Co at the coherent interface of Cu(111) with two sheets of h-BN (most stable site, one solute atom per 0.66 nm², matched at 1:1 surface cells, rotated by 0°, BN strained by 0.7% and 0.7%) was studied in r²SCAN+rVV10 (remark: an idealized interface, with no sites tried inside the BN), where its solute-to-nearest-Cu distance for the Co solute equals 2.49 angstrom, its q_Bader of the Co solute equals 0.21 e, its Hirshfeld magnetic moment of the cobalt solute equals 1.83 μ_B and its atomic volume of the Co solute (Voronoi) equals 11.2 Å^3.

Within rev-vdW-DF2 on r²SCAN+rVV10 geometries, the reaction Si-O + HCl → Si-Cl + H-O of one molecule with one Si-O bond in amorphous HfSiO4 (mean over 2 typical bonds) (remark: barely checked against measurements; a learned potential made the glass; probably about 0.2 eV too low, to judge by coupled cluster on molecules; the search is unsure in glasses with a metal; many such bonds gave no path; the molecule may have easier ways to react; at some sites the attacked bond doesn't fully break; at some sites it includes the molecule's move from another atom, where it may react more easily) is found to have an activation barrier ΔE‡ referenced to the molecule's most stable precursor state at the bond of 1.21 eV.

Within DD-PBE0 on HSE06 geometries, Ca on Al's site next to Hf on Al's site in wurtzite AlN (P63mc) (charge +1, spin 1/2, about C1 symmetry, nucleus: Al with 4 N at 1.85 to 1.90 Å, 1.9 Å from the atom with the most spin, the higher in isotropic coupling's size of 2 such) is found to have a ²⁷Al CQ of 6.56 MHz and a site spin magnetisation (Voronoi-cell integration) of -0.005 electrons.

an Al_Zr + V_O complex at the (010)-plane 180° domain wall in Pca2₁ orthorhombic ZrO2 (with the tetragonal pattern reversed and the polar layers in register, which is locally Pbca, charge +1, defect at (0, 0, 0) and (-0.25, -0.25, -0.25) of the non-polar parent's cell, 3-fold O site, one defect per 54 Å² of wall) was studied in r²SCAN on r²SCAN+rVV10 geometries (remark: not checked against measurements; the defect partly reverses its neighbours; the defect changes its form as the wall passes; a layer can be half reversed, so the wall's places are only nominal; a lower form, in which an atom hops or much of the host moves, isn't counted; uncorrected for its images' field, which can attract the wall), where its binding energy between defect and domain wall, Eb > 0 for attraction equals -0.084 eV.

Si–Si bond rupture in aqueous medium with F⁻ as the etching species (silicon represented by the cluster Si(SiH3)(OH)2–SiH3) (1 further explicit water, etchant at 1 mol/L, associative path) was studied in ωB97M-V/SMD//B3LYP-D4 (remark: this method missed its lab check; with so few waters the separated reactants lie too high, so the etchant seems too reactive), where its Gibbs free energy change from the separated reactants to the product complex at 25 °C equals -118.7 kJ mol⁻¹.

Within rev-vdW-DF2, the reaction Al(CH3)2Cl* → Al(CH3)2* + Cl* on Al-terminated RuAl(100) precovered with 2.5 Me-amd per nm² (1.61 nm² cell, Me-amd: N,N'-dimethylacetamidinate) (remark: this method missed its lab check on clean surfaces' barriers; the saddle has no imaginary mode on a rigid slab; the layer rearranges into a higher form than its reference, and a lower one may exist) is found to have a transition-state energy relative to the adsorbed reactant of 0.35 eV.

the reaction MoF6* + SiI3* → MoF5* + SiFI3* on Mo/Si-terminated tetragonal MoSi2(110) was studied in rev-vdW-DF2 (remark: this method missed its lab check; the path may rise further; only an estimate, as no saddle converged), where its Ea relative to separately adsorbed reactants equals 0.39 eV.

Within PBEsol ΔSCF on r²SCAN+rVV10 geometries, a C atom (in CH3; bonded to 3 H, and to Zn of the surface) of reacted InMe3 (split into C2H6In (on F and O) and CH3 (on Zn)) on wurtzite ZnO(10-10) face after fluorination to 11.9 F atoms per nm² (coverage 0.75 per nm²) (remark: its lab check passed, but had no case like this; the surface is metastable, as it has a lower form; other products may be lower) is found to have an EB(C 1s) (adsorbate-free surface E_vac = 0, calibrated to one experimental line) of 289.89 eV.

thermal ALD of Ni on Ni(111) from NiCl2, then Si2H6 (doses: 10 Pa for 2 s then 100 Pa for 10 s, with 5 s purges) was studied in a mean-field microkinetic model on RPBE//rev-vdW-DF2 (worse than guessing on published processes) (remark: this model missed its lab check; growth may be false or begin too cold, as the functionals may put it too far downhill; some by-products' volatility is assumed; self-limited growth, with solid Ni3Si favoured), where its net Ni atom uptake per ALD cycle at 200 °C equals 17 atoms/nm².

the gas-phase dissociation ReO2F3 → ReOF3 + O was studied in CCSD(T)//ωB97X-D3(BJ) (remark: not checked against measurements; some of this molecule's thresholds have a large triples correction), where its energy required to break the bond at T = 0 K equals 5.79 eV.

a regular bond between Sn and Al near the interface of amorphous Al2O3 on (001) SnO (0.7 Å into the SnO from interface 1, at a site bonded to 1 Al + 4 O) was studied in HISS (remark: one site in one model; shallow levels aren't counted), where its thermodynamically stable charge state for all Fermi levels in the SnO gap equals 0.00 e.

Within DFT-r2SCAN, interstitial O in non-crystalline Ga-Zn oxide of metal ratio Ga:Zn = 1:1 (charge -2, as an oxide ion, with O bonded to Ga at 1.80 Å, Zn at 1.90 Å, Zn at 2.14 Å) (remark: a learned potential made the glass) is found to have a highest harmonic wavenumber of the defect with the host atoms frozen of 690 cm⁻¹ and a Bader effective charge of that O of -1.31 e.

Within DD-RSH-CAM, Pd on Al's site in GaAl3P4 (P-43m) (an ordered alloy) is found to have a lowest thermodynamically stable charge state of -2 e.

Within DFT-r2SCAN, a Ga atom (bonded to 5 O; 2.62 Å from the defect) at an O vacancy (charge +2; the missing O was bonded to 3 Ga; nearest metals Ga at 1.8 Å, Ga at 1.9 Å, Ga at 2.6 Å, Ga at 3.2 Å and Ga at 3.3 Å) in amorphous Ga-Zn oxide (Ga:Zn = 5:1) (remark: such values missed their lab check; a learned potential made the glass; includes a lasting rearrangement of the glass) is found to have a C_Q(⁷¹Ga) of -24.6 MHz and an EFG asymmetry parameter η of 0.22.

the gas-phase dissociative ionization e⁻ + Pd(NH2)(acac) → Pd(acac) + NH2⁺ + 2 e⁻ (acac: acetylacetonato) was studied in B2GP-PLYP-D3(BJ)//ωB97X-D3(BJ) (remark: not checked against measurements), where its thermochemical threshold at 0 K equals 13.28 eV.

Within r²SCAN+rVV10, adsorption of Si2Cl6 on Ta-terminated θ-TaN(0001) (bare) (coverage 1.12 per nm², reacted: split into Si2 (on Ta) and 6 × Cl (on Ta), 6 Si-Cl bonds opened) (remark: this method missed its lab check; the surface is metastable, as it has a lower form; other products may be lower) is found to have an adsorption energy with surface reaction, referenced to the gas-phase molecule (exothermic negative) of -11.11 eV.

Within r²SCAN+rVV10, the removal of one surface atom as SrCl2(g) on rearranged form of hydroxylated tetragonal SrTiO3(001), SrO-ended, with OH that bridge two Sr and lattice OH, after replacing 6.6 OH per nm² by Cl (1.21 nm² cell) (remark: not checked against measurements; a rebuilt layer, which a real surface needn't reach; an upper bound) is found to have a removal energy at the easiest site found, with any ligands taken from the surface of 3.81 eV.

An O atom (neighbours In at 2.11 Å (which has 5 O), In at 2.12 Å (6 O), In at 2.13 Å (4 O); 2.41 Å from the defect) at an O vacancy (charge +2; the missing O was bonded to 4 In; nearest metals In at 2.4 Å, In at 2.4 Å, In at 2.6 Å, In at 2.7 Å and In at 3.6 Å) in amorphous indium-zinc oxide (5:1 In:Zn) was studied in LAK ΔSCF on r²SCAN geometries (remark: not checked against measurements; a learned potential made the glass; without the cell's charged background, about 0.2 eV higher per unit of positive charge), where its EB(O 1s) − ⟨EB(O 1s, defect-free film)⟩ equals 0.34 eV.

An O atom (neighbours Ga at 1.84 Å (which has 4 O), Ga at 1.90 Å (4 O), In at 2.14 Å (5 O); 2.1 Å from the defect) at an O vacancy (charge +2; the missing O was bonded to 1 In, 2 Ga and 1 Zn; nearest metals In at 1.9 Å, Ga at 2.2 Å, Zn at 2.2 Å, Ga at 2.3 Å and Zn at 2.9 Å) in amorphous oxide with a metal composition of In:Ga:Zn = 2:1:1 was studied in HSE06 ΔSCF on r²SCAN geometries (remark: not checked against measurements; a learned potential made the glass; without the cell's charged background, about 0.2 eV higher per unit of positive charge), where its EB(O 1s) − ⟨EB(O 1s, defect-free film)⟩ equals 0.68 eV.

Within DFT-HSE06, interstitial O near the interface of amorphous Al2O3 on amorphous SiO2 (3.4 Å into the amorphous Al2O3 from interface 1, bonded to 1 O + 1 Si at charge +1, bonded to 2 Si at charge -2) (remark: one site in one model; a metastable level; the defect moves or rebonds away from this site; its depth differs with its charge; this method missed its lab check; includes rebonding) is found to have a mass-weighted distortion ΔQ (0/-1) of 12.0 amu^½ Å.

Within r²SCAN+rVV10, polar orthorhombic HfO2 (No. 29) with 3.12% of the anions replaced by N and 1.56% of the O sites vacant to balance charge ((111) film at 0% biaxial strain, Hf32O61N2 cell, uniform polarization reversal with the polar and spacer layers swapping roles) (remark: not checked against measurements; another path to the same state is lower) is found to have a switching barrier Eb of 110.3 meV per formula unit.

Within ωB97M-V/SMD//B3LYP-D4, the aqueous cleavage of the Si-O bond of Si(OH)3-OSiH3 (a cluster model of SiO2) by acid hydrolysis with H3O⁺ (6 further explicit waters, etchant at 1 mol/L, associative path) (remark: this method missed its lab check; the change with temperature is unreliable; probably too high, as the hydronium must stay beside the bond) is found to have an overall free-energy barrier ΔG‡ (80 °C, largest climb from the reactants or any earlier minimum) of 83.9 kJ mol⁻¹, a log10 k (Eyring, per bond, k in s⁻¹, 80 °C, 1 M etchant) of 0.5, an overall free-energy barrier ΔG‡ (160 °C, largest climb from the reactants or any earlier minimum) of 99.9 kJ mol⁻¹ and a log10 k (Eyring, per bond, k in s⁻¹, 160 °C, 1 M etchant) of 0.9.

SnSSe over SnSe2 (Se, Sn and S planes from the bottom up) under AbC AbC-to-AbC BcA sliding (sites lettered from the bottom, anions in capitals, strained to a common lattice) was studied in optB86b-vdW (remark: not checked against measurements; sensitive to the choice of valence shells), where its interlayer binding energy per unit area in AbC AbC stacking equals 21.08 meV/Å^2, its barrier to interlayer sliding from the AbC AbC stacking order equals 33.94 meV per unit cell, its sliding barrier per area out of AbC AbC stacking equals 2.729 meV/Å^2, its sliding barrier out of AbC BcA stacking equals 6.31 meV per unit cell and its τ_max for interlayer sliding out of AbC AbC stacking equals 499 MPa.

Within harmonic transition-state theory on optB88-vdW//rev-vdW-DF2, CH3CCH(ads) → CH3CC(ads) + H(ads) on Al/Cu-terminated η2-CuAl(001) in the b < c < a axis setting (remark: the same calculation in rev-vdW-DF2 missed its lab check on barriers) is found to have a log10 of the forward rate constant in s⁻¹ at 200 °C of -3.1, a log10 of the forward rate constant in s⁻¹ at 300 °C of -0.2, a log10 of the forward rate constant in s⁻¹ at 400 °C of 1.8, a log10 of the site-normalized backward rate constant in s⁻¹ at unit coverages, 300 °C of 4.3 and a log10 of the reactive sticking coefficient at 300 °C of -0.1.

Within DFT-HSE06, the In-Li pair (In_Ge–Li_i) in Ge (at the measured lattice, charge 0, C3v symmetry, local vibrational mode: the highest of 2, mainly a stretch of In-Li) is found to have an ω_harm (64-site cell, 1 k-point) of 368 cm⁻¹.

NiSi2 (Fm-3m, No. 225) (fluorite-type structure, in tension along [100], other stresses relaxed) was studied in DFT-r2SCAN (remark: past the first instability in r2SCAN), where its smallest Christoffel matrix eigenvalue ρv² over all directions at 40% tensile strain equals -9.2 GPa, its smallest Christoffel matrix eigenvalue ρv² over all directions at 42.5% tensile strain equals -18.0 GPa, its smallest Christoffel matrix eigenvalue ρv² over all directions at 47.5% tensile strain equals -42.2 GPa and its smallest Christoffel matrix eigenvalue ρv² over all directions at 52.5% tensile strain equals -39.2 GPa.

A vacancy of O next to interstitial H in monoclinic HfO2 (P21/c) (on the O site with 3 Hf neighbours at a mean 2.08 Å, net spin 1 μB at charge +2 and 0 μB at charge +1, in a metastable form at charge +1) was studied in DFT-r2SCAN (remark: one charge is never the lowest (negative U); the pair isn't bound at some charges; such energies were too low in their lab check), where its vertical luminescence energy for conduction-band electron capture, initial defect charge +2 equals 0.41 eV and its vertical photoionisation energy for electron release from charge state +1 equals 2.33 eV.

Ar trapped at a vacancy in Ru (P63/mmc) was studied in r²SCAN+rVV10 on rescaled r²SCAN geometries (remark: not checked against measurements; the small cell strains the interstitial, raising its energy), where its log₁₀ cv for 50% Ar trapping at 100 °C (cv in vacancies per host atom) equals -112.4, its log₁₀ cv for 50% Ar trapping at 400 °C (cv in vacancies per host atom) equals -62.8 and its log₁₀ cv for 50% Ar trapping at 800 °C (cv in vacancies per host atom) equals -39.8.

the gas-phase abstraction pathway from AlH(CH3)2 + CF3 to AlH(CH2)(CH3) + CHF3 was studied in r²SCAN-D4//ωB97X-D3(BJ) (remark: the same calculation in ωB97M-V missed its lab check on activation energies), where its enthalpic barrier at 298 K from infinitely separated reactants along the doublet reaction path equals 14.5 kJ mol⁻¹.

the aqueous cleavage of the Ge-Si bond of Ge(SiH3)(OH)2-SiH3 (a cluster model of SiGe) by OH⁻ (no further explicit waters, etchant at 1 mol/L, associative path) was studied in DLPNO-CCSD(T)/CBS//B3LYP-D4 plus ωB97M-V/SMD solvation (remark: this method missed its lab check; with so few waters the barrier may be far off; ωB97M-V's barriers for Ge and SiGe are far above those from measured etch rates), where its overall free-energy barrier ΔG‡ (25 °C, largest climb from the reactants or any earlier minimum) equals 61.2 kJ mol⁻¹ and its log10 k (Eyring, per bond, k in s⁻¹, 25 °C, 1 M etchant) equals 2.1.

The Ga-Ta pair (Ga_Hf–Ta_Hf) in ordered Hf0.5Zr0.5O2 (Pc, No. 7) (polar orthorhombic phase, Hf and Zr in alternate (001) planes, charge +1, spin 1/2, about C1 symmetry, nucleus: Ta with 7 O at 1.92 to 2.27 Å, part of the defect, 4.22 Å from the atom with the most spin) was studied in DFT-HSE06 (remark: a lower, rearranged state exists), where its site spin magnetisation (Voronoi-cell integration) equals 0.000 electrons.

The reaction O-Hf(OiPr)3* → O-Hf(OH)(OiPr)2* + MeCH=CH2 (alkene elimination; following O-H* + Hf(OiPr)4 → O-Hf(OiPr)3* + iPrOH; the grafted Hf is bonded to one O and one OH of the surface) on α-cristobalite SiO2(101) with 4.9 single silanols per nm² (1.63 nm² cell) was studied in rev-vdW-DF2//r²SCAN+rVV10 (remark: not checked against measurements), where its reaction energy to the separated products equals 1.04 eV, its ΔE_rxn to the separated products at the best site found equals 0.87 eV, its ΔEr to the adsorbed state, before desorption equals 0.53 eV and its desorption energy E_des of the gaseous product equals 0.51 eV.